Computed values

[r2SCAN meta-GGA] MgInGa2 (Pmmn, No. 59): reflectance dip wavelength = 740 nm, reflectivity at the bottom of the spectral dip = 84 %
[r2SCAN meta-GGA] CoRu2Ga3 (P4/mmm, No. 123): reflectance dip wavelength = 520 nm, reflectivity at the bottom of the spectral dip = 39 %